DFT results

1. Sc6La17SbO36 (P1): PBEsol modulus of elasticity in shear 42 GPa, Young's modulus 114 GPa
2. GaBiTe2 (R3m): r2SCAN+rVV10 modulus of elasticity in shear 10 GPa, Young's modulus 27 GPa
3. CaC2S2O6F6 (R-3): r2SCAN+rVV10 modulus of elasticity in shear 6 GPa, Young's modulus 15 GPa
4. SnIn3O6 (R-3): r2SCAN modulus of elasticity in shear 52 GPa, Young's modulus 139 GPa
5. Ir7PdN16 (P1): r2SCAN modulus of elasticity in shear 203 GPa, Young's modulus 509 GPa
6. Zn7Cd8ReSi16P32 (C2): r2SCAN modulus of elasticity in shear 49 GPa, Young's modulus 124 GPa
7. Fe13Zn3 (Pm-3m): r2SCAN modulus of elasticity in shear 70 GPa, Young's modulus 185 GPa
8. Nb4C2P (Cmcm): r2SCAN modulus of elasticity in shear 88 GPa, Young's modulus 237 GPa
9. Ni3La2Ge (R-3m): r2SCAN modulus of elasticity in shear 21 GPa, Young's modulus 60 GPa
10. Heusler InPd2Tm: r2SCAN modulus of elasticity in shear 41 GPa, Young's modulus 110 GPa
11. osbornite (titanium nitride): LDA modulus of elasticity in shear 214 GPa, Young's modulus 525 GPa [lab value: shear modulus = 210 GPa (polycrystal, 298 K), Young's modulus = 345 GPa]
12. Zn2CuLi2 (R-3m): r2SCAN modulus of elasticity in shear 31 GPa, Young's modulus 80 GPa
13. ordered FeGa0.2Al0.8 (P4/mmm): r2SCAN modulus of elasticity in shear 81 GPa, Young's modulus 205 GPa
14. Ca3PbSe4 (Pmmm): r2SCAN+rVV10 modulus of elasticity in shear 34 GPa, Young's modulus 84 GPa
15. MgSb4Se7 (C2/m): r2SCAN+rVV10 modulus of elasticity in shear 19 GPa, Young's modulus 47 GPa
16. ordered Sc1.5Ga0.5N (P6_3/mmc): r2SCAN+rVV10 modulus of elasticity in shear 103 GPa, Young's modulus 249 GPa